## the reaction cyclo[CH(SiH)CHCHCHCH]* → (Cp)* + SiH* on Si-terminated IrSi(011) (axes b < a < c)
harmonic transition-state theory on r2SCAN+rVV10//rev-vdW-DF2 results
remark: the same calculation in rev-vdW-DF2 missed its lab check on barriers; the saddle has no imaginary mode on a rigid slab
log10 of the rate constant of the forward reaction in s⁻¹ at 200 °C: 8.5
log10 of the rate constant of the forward reaction in s⁻¹ at 300 °C: 9.3
log10 of the rate constant of the forward reaction in s⁻¹ at 400 °C: 9.8
log10 of the backward rate constant in site⁻¹ s⁻¹ at 300 °C and unit coverages: 11.8

## C₂H₂* ⟶ CHC* + H* at the Al-terminated (110) facet of γ-phase TiAl
harmonic transition-state theory on r2SCAN+rVV10//rev-vdW-DF2 results
remark: the same calculation in rev-vdW-DF2 missed its lab check on barriers; the slab's lower magnetic state isn't used
log10 of the rate constant of the forward reaction in s⁻¹ at 200 °C: 8.4
log10 of the rate constant of the forward reaction in s⁻¹ at 300 °C: 9.3
log10 of the rate constant of the forward reaction in s⁻¹ at 400 °C: 9.9
log10 of the backward rate constant in site⁻¹ s⁻¹ at 300 °C and unit coverages: 5.3
reactive sticking coefficient at 300 °C (log10): 0.0